DFT results

| formula | space group | case | method | remark | result | lab value |
|---|---|---|---|---|---|---|
| monoclinic La3Zn8In3 | C2/m | point defect Mg_In (8-fold site), substitution level 1/6 | PBEsol | - | mean density of states in a window of roughly ±0.4 eV centred on EF 0.529 states/eV per atom | - |
| rhombohedral SrZnO2(11-20) surface | R-3m | slab thickness = 5.7 Å | LDA | - | ionisation energy 4.70 eV | - |
| monoclinic Be2Si2PAs3 | C2 | point defect Ge_As (site 1 of 2), with 4.17% germanium | r²SCAN | - | theoretical largest energy gap near the Fermi level 1.043 eV; theoretical E_gap (HOMO-LUMO) 0.000 eV | - |
| rhombohedral Sr3Ni3Ga4(11-20) surface | R3m | slab thickness = 20.5 Å | r²SCAN | - | mean density of states in a window of roughly ±0.2 eV centred on EF 0.516 states/eV per atom | - |
| hexagonal Nb2PtGa3 | P6_3/mmc | neutral point defect Va_Nb, 36-atom cell, chemical potentials of the pure elements | LDA | doubtful: it includes the strain energy of another functional's geometry | formation energy E_f 2.91 eV | - |
| cubic CoSeS(001) surface | P2_13 | slab thickness = 11.1 Å | r²SCAN | - | mean nearest-neighbor separation 2.272 Å; z_max − z_min of the slab's atomic positions 9.984 Å; shortest interatomic distance 2.203 Å | - |
| trigonal Li2PbF6(11-20) surface | P-31m | slab thickness = 5.0 Å | HSE06 | - | ionisation energy 10.31 eV | - |
| monoclinic Au8Al | C2/m | - | PBEsol | - | formation energy from the elements -0.12 eV atom⁻¹ | - |
| rhombohedral InAl4As4Sb(11-20) surface | R3m | slab thickness = 4.1 Å | PBEsol | - | ionisation energy 5.45 eV | - |
| HfNbRh6 | P4/mmm | neutral Hf vacancy, 32-atom cell, from the pure elements | HSE06 | doubtful: it includes the strain energy of another functional's geometry | formation energy E_f 6.41 eV | - |
| Y3RhAl3Sn2 | P31m | neutral Al-on-Y antisite, 27-atom cell, from the pure elements | r²SCAN | - | formation energy E_f 2.52 eV | - |
| γ-Nb5Si3 | - | - | LDA | - | mean density of states in a window of roughly ±0.4 eV centred on EF 0.714 states/eV per atom | - |
| K2CdCl4 | C2/m | (100) surface, 5.7 Å film | PBEsol | - | ionisation energy 5.89 eV | - |
| Nb2Ru3In | P4/mmm | (110) surface, 6.7 Å film | r²SCAN | - | E_vac − EF 4.61 eV | - |
| monoclinic Pb3SnS4(010) surface | P2_1/m | slab thickness = 4.1 Å | r2SCAN+rVV10 | - | theoretical energy band gap 1.80 eV | - |
| tetragonal TaMo | P4/nmm | neutral point defect Mo_Ta (next to 5 Mo and 9 Ta), supercell of 32 atoms | PBEsol | - | mean density of states in a window of roughly ±0.4 eV centred on EF 0.634 states/eV per atom | - |
| tetragonal K2NaCdF6 | I4/m | point defect Al_Cd, substitution level 1/4 | r2SCAN+SOC | - | substitution energy -9.10 eV | - |
| cubic Cs2CdNiF6 | Fm-3m | neutral point defect Va_Cs, supercell of 30 atoms | HSE06 | not the ground state; doubtful: the run may have ended in a false, metastable or unconverged electronic or spin state | theoretical largest energy gap near the Fermi level 3.433 eV; theoretical E_gap (HOMO-LUMO) 0.000 eV | - |
| Y2CrMoCSi2 | Cm | - | r²SCAN | - | mean density of states in a window of roughly ±0.2 eV centred on EF 0.303 states/eV per atom | - |
| YPtSi | Pnma | Hf substituting for Y, 1 in 8 | MVS | - | mean density of states in a window of roughly ±0.4 eV centred on EF 0.347 states/eV per atom | - |
| orthorhombic SrCaCuGe2Si | Fmmm | neutral point defect Ge_i, 24-atom cell, chemical potentials of the pure elements | r²SCAN | - | formation energy E_f 1.92 eV | - |
| CrRu2Pt3 | Amm2 | - | r²SCAN | - | ρ 16.53 g/cc; mean nearest-neighbor separation 2.665 Å; length of lattice vector a 4.357 Å; unit-cell parameter b 8.161 Å; unit cell dimension c 4.742 Å; average distance from Ru to its 12 nearest neighbors 2.705 Å | - |
| GdSi | - | (010) film, about 8 Å thick, with La for the outermost Gd | PBEsol | - | net spin moment 1.84 Bohr magnetons per atom | - |
| orthorhombic Li4CuNBr2(100) surface | Immm | slab thickness = 5.5 Å | r²SCAN | - | mean nearest-neighbor separation 2.097 Å; z_max − z_min of the slab's atomic positions 3.870 Å; shortest interatomic distance 1.776 Å | - |
| hexagonal Y2O3 | P-3m1 | point defect Ag_Y, substitution level 1/12 | DD-RSH-CAM | - | theoretical largest energy gap near the Fermi level 3.631 eV; theoretical E_gap (HOMO-LUMO) 2.714 eV; net spin magnetic moment per cell 2 Bohr magnetons; largest on-site spin moment 0.538 Bohr magnetons | undoped Y2O3 (Ia-3): band gap 5.8 eV |
| tetragonal TiV3(100) surface | P4/nmm | slab thickness = 7.5 Å | MEAM (force field) | - | surface formation energy 2.79 J/m^2 | - |
| tetragonal YCo2SiP | I4mm | point defect Ni_Co, substitution level 1/10 | PBEsol | - | length of lattice vector a 3.810 Å; unit cell dimension c 9.481 Å; mean dopant-site bond length (CN = 4) 2.261 Å; relative change in mean atomic volume 0.542 % | - |
| RhCo4Ga5 | P4/mmm | neutral Rh vacancy, 40-atom cell, from the pure elements | r²SCAN | - | formation energy E_f 1.31 eV | - |
| tetragonal RbCuCl3(100) surface | I4/mmm | slab thickness = 10.2 Å | r²SCAN | - | surface formation energy 0.21 J/m^2 | - |
| orthorhombic TaSn2(100) surface | Fddd | slab thickness = 7.0 Å | r²SCAN | - | mean nearest-neighbor separation 2.797 Å; z_max − z_min of the slab's atomic positions 5.856 Å; shortest interatomic distance 2.663 Å | - |
| trigonal SrCaZn2Si2(11-20) surface | P-3m1 | slab thickness = 6.3 Å | BEEF-vdW | - | mean density of states in a window of roughly ±0.2 eV centred on EF 0.489 states/eV per atom | - |
| tetragonal ScAuAg(110) surface | P4/mmm | slab thickness = 7.4 Å | PBEsol | - | mean density of states in a window of roughly ±0.2 eV centred on EF 0.694 states/eV per atom | - |